formula & space group & case & method & remark & result \\
\hline
tetragonal RhPtNi2 & #119 & - & optB88-vdW & doubtful: it includes the strain energy of another functional's geometry & ΔE_f -0.01 eV atom⁻¹ \\
Mg2Ir5B2As & P4/mbm & Ga substituting for B, 1 in 12 & HSE06 & - & DOS within ~0.4 eV of E_F 0.196 states/eV per atom \\
tetragonal BaMgZnGa2 & #119 & Al on the Ga site, with 25% aluminum & LDA & - & DOS within ~0.4 eV of E_F 0.497 states/eV per atom \\
tetragonal La2NBi & #129 & (100) slab, 4.8 Å thick & BEEF-vdW & - & calculated band-gap energy 0.53 eV \\